First-principles data

the reaction Cu(hfac)(vtms)* → Cu(hfac)* + vtms* on Al-terminated θ-CuAl2(001) precovered with 1.6 CH3CH(CH2)CH3 per nm² (1.83 nm² cell, hfac: hexafluoroacetylacetonate, vtms: vinyltrimethylsilane, SiC5H12) was studied in r2SCAN+rVV10//rev-vdW-DF2 (remark: the same calculation in rev-vdW-DF2 missed its lab check on clean surfaces' barriers; the layer has a lower arrangement that the search missed; the barrier may be too high, as the path starts above the reactants' lowest state; the saddle has no imaginary mode on a rigid slab; the layer rearranges into a lower form than its reference), where its transition-state energy relative to the adsorbed reactant equals 0.97 eV and its apparent activation barrier, referenced to the gas-phase reactant equals -2.78 eV. formerly bare ZrN(100) after exchanging 2.4 N per nm² for Cl at 3 Cl per N (0.84 nm² supercell) was studied in RPBE//r2SCAN+rVV10, where its surface work function equals 5.15 eV and its change in work function from the unmodified surface equals 3.02 eV. Within transition-state theory on RPBE//r2SCAN+rVV10, the etch step (*N)2(*NH)Si(OH) + H2O(g) → (*N)(*NH)Si(OH)2 + *NH (H2O breaking the Si-N back bond (to *N), with a neighbouring group of the surface as the proton's relay) on amorphous Si3N4 with 4.3 NH2 and 4.3 NH per nm² (at the Si that starts bonded to O at 1.64, N at 1.71, N at 1.79 and N at 1.86 Å, whose 1.86 Å bond breaks, 1.16 nm² cell) (remark: r2SCAN+rVV10 missed its lab check on barriers; a higher saddle may lie on the way; a lower path may exist; its edge-sharing tetrahedra may be unusually reactive; one patch of a glass that a learned potential made; one site of one small amorphous model; the surface is metastable, as it has a lower form) is found to have a decadic logarithm of the barrier-crossing frequency per vacant site in s⁻¹ from the gas at 1 Torr and 25 °C of -23.7, a decadic logarithm of the barrier-crossing frequency per vacant site in s⁻¹ from the gas at 1 Torr and 250 °C of -13.0, a decadic logarithm of the barrier-crossing frequency per vacant site in s⁻¹ from the gas at 1 Torr and 600 °C of -7.2, a base-10 logarithm of the first-order rate constant in s⁻¹ for reaction of the adsorbed reactant at 25 °C of -16.3 and a base-10 logarithm of the first-order rate constant in s⁻¹ for reaction of the adsorbed reactant at 250 °C of -4.4. The reaction Sn-O + NH3 → Sn-NH2 + H-O of one molecule with one Sn-O bond in amorphous SnO2 (at one 2.05 Å bond picked for a low transition state, with the attacked Sn bonded to 5 O, and the leaving O to 3 Sn at angles of 106° and 126° to the bond, before the molecule comes) was studied in r2SCAN+rVV10 (remark: a learned potential made the glass), where its net Bader charge of the tin atom under attack equals 2.50 e and its net Bader charge on the departing O equals -1.26 e. an As vacancy near the interface of In0.5Al0.5As strained in-plane to the In0.5Ga0.5As(001) lattice (In0.5Ga0.5As side of interface 2, d = 9.5 Å, NN = 2 Ga + 2 In) was studied in HSE06 (remark: one site in one model), where its net spin moment of the cell at charge 0 equals 1 μB, its smallest In-In interatomic distance across the vacant site (charge state 0) equals 3.01 Å and its max. Hirshfeld spin per atom (Ga, q = 0) equals 0.34 μB. Within BEEF-vdW on rescaled rev-vdW-DF2 geometries, near-surface diffusion of atomic N into the Ti(0001) slab (nitrogen at 1.9 atoms per nm², moving from its lowest energy minimum at depths up to 2.15 Å to its lowest at depths of 2.15 to 4.3 Å) (remark: the same calculation in rev-vdW-DF2 missed its lab check; magnetic, but relaxed without spin) is found to have an E_a (overall, without ZPE) of 1.63 eV. Within r2SCAN+rVV10, a lone Co atom adsorbed on Cl-covered Si(100)-2×1 (two Cl per dimer, one on each Si atom) (adsorbate–surface reactions permitted) (remark: this method missed its lab check; an atom lies within the surface; it reacts with the surface, and a lower structure may well be missing) is found to have an adatom binding energy E_b, free-atom reference (positive = bound) of 3.48 eV. An O atom (bonded to 2 In and 2 Zn; 3.72 Å from the defect) at an O vacancy (charge +2; the missing O was bonded to 2 In and 2 Zn; nearest metals Zn at 1.8 Å, Zn at 2.0 Å, In at 2.4 Å, In at 2.4 Å and Ga at 3.1 Å) in a-InGaZnO (In:Ga:Zn = 5:1:3) was studied in HSE06 on r2SCAN geometries (remark: such values missed their lab check; a learned potential made the glass; includes a lasting rearrangement of the glass), where its electric quadrupole coupling constant C_Q of the O-17 nucleus equals -2.17 MHz.